compound & symmetry & system & functional & work function [eV] \\
\hline
Ti8CN4 & R-3m & (01-12) surface, ending in Ti4CN2 over Ti4N2 & r2SCAN meta-GGA & 3.48 \\
SnZnAg2Te3S & Cm & (010) facet, ZnSnTeS termination above Ag & r²SCAN+rVV10 & 5.43 \\
Re4PrSi2 & Cmmm & (010) facet, a half-occupied layer of Pr termination above Si & r2SCAN meta-GGA & 2.15 \\
ScMn3Ba4O12 & R-3m & (0001) facet, Mn termination above Ba & r2SCAN meta-GGA & 3.79 \\